Computed values

Task: estimate the PBEsol result for TiCaK2Se4 (P-1) (P-1 ordering) (remark: doubtful).
Answer: electron effective mass 1.62 m_e